Crystal; Space group; Case; Theory; Remark; Result; experiment
BaIrB; P63/mmc; -; r2SCAN; -; energy of formation -0.32 eV/atom; -
LaIrAl; Pnma; (101) surface; r2SCAN; -; work function 2.75 eV; -
HfO2: monoclinic HfO2 with 1 F and 2 H added, and 1 O removed, in charge state +1, structure fad108; -; -; r2SCAN; -; energy from the start -0.42 eV; -
orthorhombic perovskite CsCaI3; -; -; r2SCAN+rVV10; -; energy of formation -1.84 eV/atom; -
LiPt7; Fm-3m; -; PBE; -; "density 18.82 g/cm³; energy above competing phases -43 meV/atom; cohesive energy 5.30 eV/atom; states at Fermi level 1.20 per eV per atom"; -
K2SiS3; C2/m; -; DD-r2SCANH; -; excess of the least direct gap over the band gap by DD-r2SCANH 0.10 eV; -
NbICl; F-43m; -; r2SCAN; -; "density 5.56 g/cm³; energy above competing phases 102 meV/atom; cohesive energy 3.96 eV/atom"; -
Rh2VTe4; C2/m; -; r2SCAN; -; "largest atomic moment 2.27 μB; magnetisation 0.00 T; size of the spin polarisation at Fermi level 0.0 %; lead of parallel spins over the best other order -19 meV per magnetic atom"; -
Tm2BCN; I4mm; -; r2SCAN; -; volume 13.0 Å³/atom; -
Ru4AlSi3; R3; -; r2SCAN; -; net moment 0.00 μB/atom; -
ScZrF7; P-42_1m; -; r2SCAN; -; "density 3.55 g/cm³; energy above competing phases 63 meV/atom; cohesive energy 5.84 eV/atom"; -
ZnTe doped to 10^16.3 cm⁻³ with lithium, grown at 1000 °C in 10^0 bar of hydrogen with the anion chemical potential a fraction 0.7 of the way from the anion-poor to the anion-rich limit, and subsequently annealed at 450 °C; -; -; our DFT code (r2SCAN); -; "log10 of the holes per cm³ 18.94; log10 of the compensating charge per cm³ 13.13; log10 of the solubility per cm³ 20.64; supersaturation -1.31 eV"; -
YScNi; Fmmm; -; PBE; -; "density 4.95 g/cm³; energy above competing phases 103 meV/atom; cohesive energy 4.60 eV/atom; states at Fermi level 1.57 per eV per atom"; -
dilute solid solution of lead in silver held at 295 °C and −0.5 GPa; -; -; our DFT code (LDA); positive pressure is hydrostatic tension; "solute's relaxation volume 9.65 Å³; attempt frequency 1.74 THz; activation energy of the solute's diffusion 1.58 eV; log10 of the solute's D in cm²/s -16.10"; -
Au on Pd(100) at +2% strain, at 365 K and 0.2 ML/s; -; -; PBE hop and exchange barriers with kinetic Monte Carlo; -; atoms swapped into the seed 0.3 %; -
oxygen defect in Al34Ga14N48; -; -; HSE (32% exact exchange); -; energy over the unstrained binaries 9 meV per cation; -
Pt2CuAl; Fm-3m; compare: structure; BEEF-vdW against the same structure; -; energy in BEEF-vdW above the lower structure in its try's report 43 meV per atom; -
Si-face 3C-SiC(111) terminated with 2/3 F and 1/3 Cl under +1.7% strain; -; -; PBEsol; counted from the hydrogen-terminated face; added surface stress -0.386 N/m; -
BaSrPdAg; F-43m; -; r2SCAN+rVV10; -; energy of formation -0.35 eV/atom; -
CsIr2Ge2; I4/mmm; -; r2SCAN; -; "density 8.80 g/cm³; cohesive energy 4.85 eV/atom; states at Fermi level 0.54 per eV per atom"; -
BaCeO3; Pnma; -; DD-r2SCANH with spin-orbit coupling; -; computed band gap 4.42 eV; optical gap = 3.1 eV (powder, onset of absorption edge, air-annealed, optical transmission)
ReRh2Ir2; P3m1; -; r2SCAN; -; net moment 0.00 μB/atom; -
crystal of BP grown at anion share 1 and a temperature of 1100 °C, with beryllium doping of 10^18.5 per cm³; -; -; VASP (PBEsol); -; "log10 of the holes per cm³ 18.28; log10 of the compensating charge per cm³ 15.33; supersaturation -0.0855 eV"; -
CaLu2Se4; R-3m; -; HSE06+D3; -; "computed least direct gap 3.12 eV; density 6.60 g/cm³; energy above competing phases 58 meV/atom"; CaLu2Se4 (rhombohedral): density = 6.1 g/cm³ (X-ray)